DFT results

| compound | symmetry | case | functional | result |
|---|---|---|---|---|
| WMo$_2$C$_3$ (010) surface | Cm, #8 | 5.8 Å thin film | r2SCAN meta-GGA | ⟨d$_{NN}$⟩ 2.088 Å; separation of the film's two opposite outermost atomic planes 4.181 Å; minimum atomic pair distance r$_{min}$ 2.026 Å |
| ordered WS$_{0.75}$Te$_{1.25}$ | Pm, #6 | $\mathrm{Ta_{W}}$ defect (site 3 of 4), dopant: Ta, 12.5% | DFT-LDA | DOS near E$_F$ (about ±0.4 eV) 0.348 states/eV per atom |